First-principles data

formula & system & functional & remark & result \\
\hline
subsurface nitrogen occupying an interstitial position in W(110) & nitrogen overlayer of 5.3 atoms/nm² (3 per cell), most loosely bound atom at its most stable interstitial site within a depth of 2.15 Å, others left adsorbed & rev-vdW-DF2 & - & N height above the topmost atoms of the clean surface -0.82 angstrom; distance between N and the closest W atom 1.93 angstrom; distance from N to its nearest N neighbor in the adlayer 2.88 angstrom; Bader charge on N -1.48 e \\
N substituting for one Si atom in the topmost atomic layer of Si-terminated C54 TiSi$_{2}$(111) & a < b < c setting, N relaxes off-site & rev-vdW-DF2 & the clean surface is partly reconstructed & N height above the topmost atoms of the clean surface -0.83 angstrom; N displacement from the ideal lattice site 1.06 angstrom; distance between N and the closest Si atom 1.81 angstrom; distance between N and the closest Ti atom 1.96 angstrom; Bader charge on N -1.74 e; maximum host-atom displacement 0.33 angstrom \\